{"formula": "CsSnClI2", "sg": "Pmmm", "case": "+0.5% biaxial strain in the (001) plane", "xc": "PBEsol", "distance from Sn to its farthest first-shell neighbor [Å]": 2.730, "strain perpendicular to the (001) plane [%]": -0.370}
{"formula": "SnGeSe2", "sg": "Pmc21", "case": "+1% biaxial strain in the (001) plane", "xc": "rev-vdW-DF2", "distance from Sn to its farthest first-shell neighbor [Å]": 2.832, "strain perpendicular to the (001) plane [%]": -0.439}